Calculated properties

Si2S3O (space group C2) was studied in r2SCAN, where its incompressibility equals 33 GPa.
Within HSE06, Ta5Mo4Co (space group P4/mmm) is found to have a computed band gap of 0.00 eV.
K3AuBr2 (space group Immm) was studied in MACE-MPA-0 (machine-learned potential), where its atomic volume equals 37.8 Å3/atom.
Cd substituting for Ga (next to 1 In, 1 S and 2 Se) in a sheet of In3GaSe3S (1 in 4) was studied in r2SCAN, where its E_vac − E_CBM equals 5.68 eV.
Within BEEF-vdW, a neutral Cu vacancy (site 3 of 3) in La2Cu4Zn3In (space group P-4m2) (30-atom cell) is found to have an electronic density of states near the Fermi level (within about 0.4 eV) of 0.696 states/eV per atom.
Ru5Ni3 (space group C2/m) was studied in r2SCAN, where its atomic volume equals 12.5 Å3/atom.
Within r2SCAN, Li2CdSiTeSe3 (space group Cm) is found to have a hole conductivity effective mass (directional harmonic mean) of 1.012 m_0, a Hill shear modulus of 15.76 GPa, a VRH Young's modulus of 41.25 GPa, a Li2CdSiSe4–Li2CdSiTe4 mixing energy (I-42m endmembers as reference) of 7.772 meV atom⁻¹, a Poisson's ratio (Voigt–Reuss–Hill average) of 0.309 and a speed of sound (longitudinal, polycrystalline) of 3.667 km s⁻¹.
A slab model of the (101) surface of BaPt4Al4 (≈8-Å-thick layer with the outermost Al substituted by In, indices in the ordered crystal's lattice basis) was studied in r2SCAN, where its electronic density of states near the Fermi level (within about 0.2 eV) equals 0.465 states/eV per atom.
Within MACE-MPA-0 (machine-learned potential), cadmium substituting for palladium (next to 12 Pd) in TiPd7 (space group C2/m) (on 1 of 28 sublattice sites) is found to have a substitution energy E_sub of -0.89 eV.
Ag3Sn (space group P63/mmc) was studied in HSE06, where its electronic density of states near the Fermi level (within about 0.2 eV) equals 0.239 states/eV per atom.
Within PBEsol+DMFT, the (001) surface of FeAl (space group Imma) (16.3 Å film) is found to have a largest local d moment surviving at long times in the paramagnet of 2.018 μB and a largest instantaneous d-shell magnetic moment of 2.395 μB.
Within HISS, Ca2Pd2TeSeO12 (space group C2) is found to have a hole conductivity effective mass (directional harmonic mean) of 3.022 m_0 and a CaPdSeO6–CaPdTeO6 mixing energy (P312 endmembers as reference) of 3.057 meV atom⁻¹.